With DFT-HSE06, we obtain for trigonal In3Ga3As4Sb2 [P3m1] a calculated band gap Eg of 0.00 eV. Calculations on Ni2B [I4/mcm] (at 3 GPa) with DFT-PBEsol yield an electronic DOS in a window of about ±0.2 eV centered on the Fermi energy of 0.600 states/eV per atom. With rSCAN, we obtain for hexagonal ZrNbMoN3 [P6_322] an electronic DOS in a window of about ±0.4 eV centered on the Fermi energy of 0.303 states/eV per atom. With DFT-PBEsol, we obtain for thortveitite-type indium disilicate (+2% uniaxial strain along [001]) a calculated band gap Eg of 2.85 eV. Calculations on In3Al2SbS6 [C2/m] with DFT-HSE06 (remark: doubtful: the gap is so narrow that the bands may be crossed or inverted) yield a calculated band gap Eg of 0.12 eV. Calculations on cubic Ti2MoRu [Fm-3m] with DFT-PBEsol yield a formation energy per atom of -0.39 eV per atom. Calculations on trigonal InAlPAs [P3m1] with DFT-PBEsol yield a lowest ω_opt(Γ) (< 0 if imaginary) of 57.70 cm⁻¹, an orientation-averaged phonon thermal conductivity at 300 K of 30.09 W/m·K, a lattice thermal conductivity κ⊥ (normal to c) at 300 K of 31.32 W/m·K, a c-axis phonon thermal conductivity κph at T = 300 K of 27.64 W/m·K and an isotopically pure lattice thermal conductivity κ_pure at 300 K, averaged over x, y and z of 30.17 W/m·K. With DFT-r2SCAN, we obtain for Rh6SnSb [Fm-3m] a unit-cell edge length a of 7.851 Å, a mass per unit volume of 11.78 g/cm3 and a mean NN distance of 2.776 Å.